FeNiSi₂ [#31], -4.5% (001) biaxial strain
functional: PBEsol
strain energy per atom: 56.87 meV/atom
average in-plane stress (tensile positive): -17.94 GPa

CsCl-type RuSi [Pm-3m], -4.5% uniaxial strain along [001]
functional: r2SCAN
remark: doubtful
density of states N(E) averaged over approximately EF ± 0.2 eV: 0.109 states/eV per atom

Ti₂NbN₃ [#12], C2/m ordering, 50% unlike pairs
functional: PBE
enthalpy of formation: -1.47 eV atom⁻¹

LiLaMgP₂ [#47]
functional: PBE
enthalpy of formation: -0.89 eV atom⁻¹

BaAl2SnO6 [R32], at 2.5 GPa
functional: LAK
computed smallest direct gap: 0.981 eV

ordered W₀.₅Mo₀.₅Si₂ [#65], +1.5% (100) biaxial strain
functional: PET-OMAD-S (machine-learned potential)
strain energy per atom: 9.424 meV/atom
average in-plane stress (tensile positive): 7.280 GPa

Sn₃Se₄Te₂ [#164]
functional: LAK
density of states N(E) averaged over approximately EF ± 0.2 eV: 0.182 states/eV per atom

Au₄InP [#216]
functional: PBE
remark: doubtful
density of states N(E) averaged over approximately EF ± 0.2 eV: 0.382 states/eV per atom